Calculated properties

Crystal	Symmetry	System	Method	Remark	Result	expt.
Rh3Pt	I4/mmm	-	PET-MAD-S 1.6 (machine-learned potential)	-	atomic volume 14 Å³/atom	-
Ti2Fe4AlGa	Pmma	periodic 2/2 multilayer	PBEsol	-	N(E) within ~0.4 eV of EF 1.107 states/eV per atom; maximum local spin moment 0.418 Bohr magnetons	-
B4 MgS	-	-	AFQMC	-	cohesive energy of the solid 4.001 eV per atom	MgS (Fm-3m): cohesive energy = 739 kJ/mol (heats of formation)
Fe3CuSb4Te4	Pm	-	AM05	not the ground state; doubtful: it includes the strain energy of another functional's geometry	formation energy 0.3 eV per atom	-
Fe2CoPt	I4/mmm	-	WC	-	total magnetic moment per atom 1.8 Bohr magnetons per atom	-
BaCaZn2Bi2H2	Pm	periodic 2/2 multilayer	PBEsol	-	CBM effective mass 0.04 m_0	-
CsPbP	R3m	-	PBEsol	-	harmonic mean of the directional hole effective masses 0.434 m_0	-
Cr3Sn	Pm-3n	-	LDA	-	N(E) within ~0.4 eV of EF 0.958 states/eV per atom	-